Simulation summary

Within HSE06, Ti2GeC [R-3m] is found to have a formation energy of -0.85 eV atom⁻¹. ZnTl2La3 [P-3m1] was studied in PET-OMat-S (machine-learned potential), where its formation energy equals -0.37 eV atom⁻¹. ScInB2P4 [I-42m] was studied in r2SCAN, where its formation energy equals -0.27 eV atom⁻¹. Within HSE06, Mo3Al2Cu3 [P-4m2] is found to have a formation energy of 0.10 eV atom⁻¹. IrCsO2 [R-3m] was studied in PBEsol, where its formation energy equals -0.87 eV atom⁻¹. Within PBEsol, HfZr3C [Pm-3m] is found to have a formation energy of -0.27 eV atom⁻¹. AuAgGe2Se2S4 [Cm] was studied in r2SCAN+D3(BJ), where its formation energy equals -0.24 eV atom⁻¹. Within rev-vdW-DF2, Ta3Ge2Si4 [C222] (remark: doubtful: it includes the strain energy of another functional's geometry) is found to have a formation energy of -0.32 eV atom⁻¹. Within r2SCAN, BaCaPtAl [R3m] is found to have a formation energy of -0.69 eV atom⁻¹. InLi2Ca [Fm-3m] was studied in r2SCAN-L, where its formation energy equals -0.31 eV atom⁻¹. AlNi [P213] was studied in RPA@r2SCAN, where its formation energy equals -0.56 eV atom⁻¹. In the lab, AlNi (Pm-3m) shows a formation enthalpy of -118.5 kJ/mol (298 K). SbInSe2 [R-3m] was studied in PET-OMAD-S (machine-learned potential), where its formation energy equals -0.30 eV atom⁻¹. Ca2As3PN8 [P1] was studied in PBEsol, where its formation energy equals -0.29 eV atom⁻¹. Within SCAN, Mg5SrN2Sb2 [I4/mmm] is found to have a formation energy of -0.73 eV atom⁻¹. Within r2SCAN+SOC, Au4Pd6LaSr [Immm] is found to have a formation energy of -0.60 eV atom⁻¹. Sc3O [P63/mcm] was studied in r2SCAN, where its formation energy equals -1.60 eV atom⁻¹.